DFT results

According to PBE, the (100) face of epsilon-Ti2N (space group P42/mnm) (5.0 Å thick film) has a density of states within about 0.2 eV of the Fermi level of 1.529 states/eV per atom.
According to r2SCAN, the (110) face of tetragonal TiVC2 (space group P4/mmm) (8.4 Å thick film) has a density of states within about 0.2 eV of the Fermi level of 0.317 states/eV per atom.
According to PBE, the (10-10) face of rhombohedral TaCu (space group R-3m) (4.8 Å thick film) has a density of states within about 0.2 eV of the Fermi level of 0.880 states/eV per atom.
At the PBEsol level, a thin (101)-oriented layer of BaCu2As2 (film thickness ~8 Å, plane indexed on the ordered lattice, Sb replacing the outermost As atoms) shows a density of states within about 0.2 eV of the Fermi level of 0.471 states/eV per atom.
According to PBEsol, the (001) face of monoclinic Ru3Ga4 (space group C2/m) (14.3 Å thick film) has a density of states within about 0.2 eV of the Fermi level of 0.817 states/eV per atom.
According to PBE, the (001) face of rock-salt YSb (15.5 Å thick film) has a density of states within about 0.2 eV of the Fermi level of 0.121 states/eV per atom.
At the PBEsol level, HfTiGe2Si2 (space group C2) shows a density of states within about 0.2 eV of the Fermi level of 0.339 states/eV per atom.
At the PBE level, the (010) face of monoclinic ZrTiSiGe (space group P21/m) (3.7 Å thick film) shows a density of states within about 0.2 eV of the Fermi level of 1.037 states/eV per atom.
According to PBEsol, the (110) face of tetragonal CoPt3Ni2 (space group P4/mmm) (5.7 Å thick film) has a density of states within about 0.2 eV of the Fermi level of 1.639 states/eV per atom, a spin polarisation near the Fermi level of -33.45 % and a largest spin moment on one atom of 2.017 μB.
At the PBE level, tetragonal CoNiSnSi (space group P4mm) (remark: doubtful) shows a density of states within about 0.2 eV of the Fermi level of 0.622 states/eV per atom.
At the PBE level, the (11-20) face of rhombohedral Ag2In (space group R3m) (9.1 Å thick film) (remark: doubtful) shows a density of states within about 0.2 eV of the Fermi level of 0.347 states/eV per atom.
At the LDA level, the (010) face of monoclinic Pt2AuAg (space group C2/m) (5.6 Å thick film) shows a density of states within about 0.2 eV of the Fermi level of 0.833 states/eV per atom.
According to LDA, a two-dimensional structure of 1T-TiSe2 (1L nanosheet) has a density of states within about 0.2 eV of the Fermi level of 0.307 states/eV per atom.
According to PBEsol, the (100) face of orthorhombic YNiSi3 (space group Cmmm) (5.8 Å thick film) has a density of states within about 0.2 eV of the Fermi level of 0.495 states/eV per atom.
At the PBEsol level, a thin (110)-oriented layer of Ca (around 10 Å in thickness) shows a density of states within about 0.2 eV of the Fermi level of 1.372 states/eV per atom.
According to LDA, hexagonal NbSi2 has a density of states within about 0.2 eV of the Fermi level of 0.393 states/eV per atom.